Simulation summary

LAK with a full core hole on r²SCAN geometries gives an O atom (neighbours Zn at 1.85 Å (which has 3 O), Zn at 1.93 Å (4 O), In at 2.07 Å (5 O); 3.37 Å from the defect) at an O vacancy (charge +2; the missing O was bonded to 1 Ga and 3 Zn; nearest metals Zn at 2.3 Å, Zn at 2.4 Å, Zn at 2.6 Å, Ga at 3.0 Å and Zn at 3.4 Å) in amorphous In-Ga-Zn oxide (In:Ga:Zn = 2:1:3) (1 eV broadening, energy scale calibrated to ZnO's measured peak) (remark: not checked against measurements; a learned potential made the glass) a peak cross-section of the O K-edge absorption (1st of 4 peaks) of 0.89 Mb, a peak cross-section of the O K-edge absorption (2nd of 4 peaks) of 0.91 Mb, a peak cross-section of the O K-edge absorption (3rd of 4 peaks) of 0.72 Mb and a peak cross-section of the O K-edge absorption (4th of 4 peaks) of 0.51 Mb.

r²SCAN with a full core hole predicts that an O atom (of a hydroxyl; neighbours In at 2.12 Å (which has 5 O), In at 2.21 Å (6 O); H at 0.993 Å; 0.99 Å from the defect) at interstitial H (charge +1; as a hydroxyl; nearest metals In at 2.6 Å, In at 2.7 Å, In at 2.8 Å, In at 2.9 Å and In at 3.1 Å) in a-In-Zn-O (cation ratio In:Zn = 5:1) (1 eV broadening, energies calibrated against the measured ZnO peak) (remark: not checked against measurements; a learned potential made the glass) has a peak cross-section of the O K-edge absorption (1st of 2 peaks) of 0.69 Mb and a peak cross-section of the O K-edge absorption (2nd of 2 peaks) of 1.34 Mb.

r²SCAN with half a core hole predicts that an O atom (neighbours Zn at 1.87 Å (which has 3 O), Zn at 1.92 Å (4 O), Zn at 1.92 Å (4 O)) in amorphous InGaZnO4 with a low mass density of 5.24 g cm⁻³ (sample 8, generated by quenching, no defect introduced, smeared by 1 eV, energy axis anchored to the peak position measured for ZnO) (remark: not checked against measurements; a learned potential made the glass) has a peak cross-section of the O K-edge absorption (1st of 3 peaks) of 1.08 Mb, a peak cross-section of the O K-edge absorption (2nd of 3 peaks) of 0.76 Mb and a peak cross-section of the O K-edge absorption (3rd of 3 peaks) of 0.46 Mb.

LAK with a full core hole on r²SCAN geometries predicts that an O atom (neighbours In at 2.14 Å (which has 5 O), In at 2.15 Å (5 O), In at 2.26 Å (6 O), In at 2.40 Å (5 O); 2.37 Å from the defect) at an O vacancy (charge +2; the missing O was bonded to 4 In; nearest metals In at 2.1 Å, In at 2.2 Å, In at 2.5 Å, In at 2.6 Å and Zn at 3.4 Å) in amorphous InGaZnO_x (In/Ga/Zn molar ratio 10/1/1) (1 eV broadening, energies calibrated against the measured ZnO peak) (remark: not checked against measurements; a learned potential made the glass) has a peak cross-section of the O K-edge absorption (1st of 3 peaks) of 0.95 Mb, a peak cross-section of the O K-edge absorption (2nd of 3 peaks) of 0.71 Mb and a peak cross-section of the O K-edge absorption (3rd of 3 peaks) of 0.37 Mb.

r²SCAN with a full core hole predicts that an O atom (neighbours Ga at 1.82 Å (which has 4 O), Zn at 1.90 Å (4 O), In at 2.10 Å (6 O)) in amorphous InGaZnO_x (In/Ga/Zn molar ratio 1/1/2) (sample 7, generated by quenching, no defect introduced, smeared by 1 eV, energy axis anchored to the peak position measured for ZnO) (remark: not checked against measurements; a learned potential made the glass) has a peak cross-section of the O K-edge absorption (1st of 3 peaks) of 1.08 Mb, a peak cross-section of the O K-edge absorption (2nd of 3 peaks) of 0.81 Mb and a peak cross-section of the O K-edge absorption (3rd of 3 peaks) of 0.65 Mb.

LAK with a full core hole on r²SCAN geometries gives an O atom (neighbours Ga at 1.83 Å (which has 4 O), Ga at 1.99 Å (5 O), Zn at 2.09 Å (4 O); 3.23 Å from the defect) at an O vacancy (charge 0; the missing O was bonded to 2 Ga and 1 Zn; nearest metals Zn at 1.3 Å, Ga at 1.5 Å, Ga at 2.9 Å, Ga at 3.2 Å and Ga at 3.3 Å) in amorphous In-Ga-Zn oxide (In:Ga:Zn = 1:4:1) (1 eV broadening, energy scale calibrated to ZnO's measured peak) (remark: not checked against measurements; a learned potential made the glass) a peak cross-section of the O K-edge absorption (1st of 3 peaks) of 1.26 Mb, a peak cross-section of the O K-edge absorption (2nd of 3 peaks) of 0.56 Mb and a peak cross-section of the O K-edge absorption (3rd of 3 peaks) of 0.54 Mb.

r²SCAN with half a core hole gives an O atom (neighbours Ga at 1.86 Å (which has 4 O), Zn at 1.92 Å (4 O), In at 2.15 Å (5 O); 2.91 Å from the defect) at an O vacancy (charge 0; the missing O was bonded to 3 In; nearest metals In at 1.7 Å, In at 2.0 Å, In at 2.3 Å, Ga at 3.0 Å and Ga at 3.5 Å) in amorphous InGaZnO_x (In/Ga/Zn molar ratio 3/2/1) (1 eV broadening, energies calibrated against the measured ZnO peak) (remark: not checked against measurements; a learned potential made the glass) a peak cross-section of the O K-edge absorption (1st of 3 peaks) of 1.12 Mb, a peak cross-section of the O K-edge absorption (2nd of 3 peaks) of 1.17 Mb and a peak cross-section of the O K-edge absorption (3rd of 3 peaks) of 0.57 Mb.

LAK with a full core hole on r²SCAN geometries predicts that an O atom (neighbours Ga at 1.83 Å (which has 4 O), Ga at 1.86 Å (4 O), In at 2.07 Å (5 O)) in a-In-Ga-O (cation ratio In:Ga = 1:5) (sample 6, generated by quenching, no defect introduced, smeared by 1 eV, energy axis anchored to the peak position measured for ZnO) (remark: not checked against measurements; a learned potential made the glass) has a peak cross-section of the O K-edge absorption (1st of 3 peaks) of 1.12 Mb, a peak cross-section of the O K-edge absorption (2nd of 3 peaks) of 0.63 Mb and a peak cross-section of the O K-edge absorption (3rd of 3 peaks) of 0.39 Mb.

LAK with a full core hole on r²SCAN geometries gives an O atom (neighbours Zn at 1.92 Å (which has 4 O), Zn at 1.94 Å (4 O), Zn at 1.96 Å (4 O), Zn at 2.02 Å (4 O)) in a-In-Zn-O (cation ratio In:Zn = 1:5) (sample 2, generated by quenching, no defect introduced, smeared by 1 eV, energy axis anchored to the peak position measured for ZnO) (remark: not checked against measurements; a learned potential made the glass) a peak cross-section of the O K-edge absorption (1st of 2 peaks) of 1.04 Mb and a peak cross-section of the O K-edge absorption (2nd of 2 peaks) of 0.91 Mb.

r²SCAN with half a core hole predicts that an O atom (neighbours Ga at 1.83 Å (which has 4 O), Ga at 1.88 Å (4 O), Ga at 1.90 Å (4 O)) in a-Ga-Zn-O (cation ratio Ga:Zn = 1:1) (sample 6, generated by quenching, no defect introduced, smeared by 1 eV, energy axis anchored to the peak position measured for ZnO) (remark: not checked against measurements; a learned potential made the glass) has a peak cross-section of the O K-edge absorption (1st of 2 peaks) of 1.04 Mb and a peak cross-section of the O K-edge absorption (2nd of 2 peaks) of 1.15 Mb.

LAK with a full core hole on r²SCAN geometries gives an O atom (neighbours Zn at 1.91 Å (which has 4 O), Zn at 1.94 Å (4 O), In at 2.01 Å (5 O); 3.25 Å from the defect) at an O vacancy (charge +2; the missing O was bonded to 1 In, 1 Ga and 1 Zn; nearest metals Zn at 2.2 Å, In at 2.2 Å, Ga at 2.3 Å, Zn at 3.3 Å and In at 3.4 Å) in amorphous InGaZnO_x (In/Ga/Zn molar ratio 4/2/3) (1 eV broadening, energies calibrated against the measured ZnO peak) (remark: not checked against measurements; a learned potential made the glass) a peak cross-section of the O K-edge absorption (1st of 3 peaks) of 0.78 Mb, a peak cross-section of the O K-edge absorption (2nd of 3 peaks) of 0.93 Mb and a peak cross-section of the O K-edge absorption (3rd of 3 peaks) of 0.65 Mb.

LAK with a full core hole on r²SCAN geometries predicts that an O atom (neighbours Ga at 2.13 Å (which has 6 O), In at 2.14 Å (6 O), In at 2.18 Å (7 O), In at 2.23 Å (6 O)) in amorphous In-Ga oxide (In:Ga = 2:1) (defect-free, quenched sample 2, 1 eV broadening, energy scale calibrated to ZnO's measured peak) (remark: not checked against measurements; a learned potential made the glass) has a peak cross-section of the O K-edge absorption (1st of 3 peaks) of 0.97 Mb, a peak cross-section of the O K-edge absorption (2nd of 3 peaks) of 0.87 Mb and a peak cross-section of the O K-edge absorption (3rd of 3 peaks) of 0.81 Mb.